DFT results

Crystal & Symmetry & System & Functional & Result \\
\hline
ZrWSi & Pnma, #62 & (210) surface plane & r2SCAN meta-GGA & surface energy 2.30 J m-2 \\
ErUTe4 & Imm2 & - & r2SCAN+rVV10 & heat of formation -1.21 eV atom⁻¹ \\
KPb2(CO3)2F & P63/mmc, #194 & - & r2SCAN+rVV10 & magnetic moment 0.00 μB/atom \\
Zr7TiV16O56 & R-3, #148 & - & HSE06 hybrid DFT & calculated bandgap 3.93 eV \\
AgTa2F12 & P-1, #2 & u: 7.8, double counting: following, kelvin: 600 & r2SCAN+DMFT at 600 K with U = 7.8 eV and no U on the anions, paramagnetic & paramagnetic DMFT band gap 2.3 eV; maximum persistent local moment μ_loc (one Cartesian component, paramagnetic DMFT) 0.76 μB; largest equal-time local moment along one axis in DMFT 0.87 μB \\
Ti2SnN & P63/mmc, #194 & (20-21) surface plane & r2SCAN meta-GGA & surface energy 1.37 J m-2 \\
Sr4As2O & I4/mmm & (110) surface & r2SCAN+rVV10 & surface energy 0.75 J m-2 \\
Dy3Fe2B2N3 & I4/mmm, #139 & NSP calculation & r2SCAN meta-GGA & cell volume per atom 11.9 A^3/atom \\